Computed values

Within GGA-PBEsol, a palladium atom occupying an iridium lattice site (PdIr) (next to 12 Ir) in Ir$_7$Mo (Fm$\bar{3}$m) (1 out of 28) is found to have a density of states within about 0.4 eV of the Fermi level of 0.791 states/eV per atom.
Within r2SCAN meta-GGA, an indium atom occupying a germanium lattice site (InGe) in ordered Ge$_{0.125}$Si$_{0.875}$ (Pmn2$_1$) (1 out of 4) is found to have a lattice constant a of 3.855 Å, a lattice constant b of 15.58 Å, a lattice constant c of 5.515 Å, a mean distance from the doped site to its 4 nearest neighbours of 2.553 Å and a change in volume per atom of 1.503 %.
The (110) facet of AgCo$_5$Ti$_4$ (P4/mmm) (thickness t = 6.3 Å) was studied in BEEF-vdW, where its calculated band gap equals 0.0 eV.
The (100) facet of AgKF$_5$ (C2/m) (thickness t = 12.7 Å) was studied in GGA-PBEsol, where its work function equals 8.6 eV.
The (11$\bar{2}$0) facet of Mg$_5$CaP$_4$ (P$\bar{3}$m1) (thickness t = 8.4 Å) was studied in HSE12s, where its calculated band gap equals 1.9 eV.
Within BEEF-vdW, the (101) facet of Al$_5$Ni$_3$Pt$_2$ (P4/mmm) (thickness t = 11.6 Å) is found to have a density of states within about 0.2 eV of the Fermi level of 0.428 states/eV per atom.
InPdPtCa (F$\bar{4}$3m) was studied in rev-vdW-DF2 (remark: doubtful: it includes the strain energy of another functional's geometry), where its formation energy equals -0.7 eV/atom.
As substituting for Si (9-fold site) in Nb5Si3 (Fmmm) (1 in 12) was studied in HSE06 hybrid DFT, where its density of states within about 0.4 eV of the Fermi level equals 0.355 states/eV per atom.